r2SCAN run on Sc3ON2 (0 0 1) surface (Immm) finished: ΔE_O* (r2SCAN) = -1.02 eV